crystal	symmetry	system	theory	computed band gap [eV]	measured
AgClH$_2$O	Pmma, no. 51	-	DFT (PBEsol)	1.44	-
CO2	P42/mnm	-	HSE06+D3(BJ)	8.39	-
BaRh$_3$Ni$_2$ intermetallic	P6/mmm, no. 191	-	PBEsol+DMFT	0.00	-
CaSnCl$_4$ (calcium tin chloride)	C2/m, no. 12	-	DD-RSH-CAM	4.88	-
MoAs$_2$ (molybdenum arsenide)	Cmc2$_1$, no. 36	under biaxial strain of +1% in the (001) plane	AM05	0.00	unstrained MoAs2 (C2/m): band gap 0 eV (a metal, no gap)
BGaIn$_2$P$_4$	P1, no. 1	-	HSE06 hybrid DFT	1.26	-
Hf4BP3	Pm-3m	at 4.5 GPa	HSE12s	0.00	-
Sb$_2$Se$_2$SnTe$_2$	I$\bar{4}$m2, no. 119	-	HSE06 hybrid DFT	0.00	-
double perovskite La$_2$LiO$_6$Ta	-	under 6 GPa	vdW-DF-C09	3.95	-
Ga$_2$S$_2$Te	I4$_1$md, no. 109	under biaxial strain of -3% in the (110) plane	GLLB-SC	3.31	-
Na$_2$AlH$_5$ (sodium aluminum hydride)	P4/mmm, no. 123	under biaxial strain of +2.4% in the (110) plane	DD-PBE0	4.28	-
Hf$_3$Zr$_3$GaBi$_2$ intermetallic	P$\bar{6}$2m, no. 189	under biaxial strain of +3% in the (11$\bar{2}$0) plane	MGGAC	0.00	-